Computed values

L12 VCo3 was studied in SOGGA, where its density of states within about 0.2 eV of the Fermi level equals 0.861 states/eV per atom and its mean Fermi velocity equals 2.779 10⁵ m/s.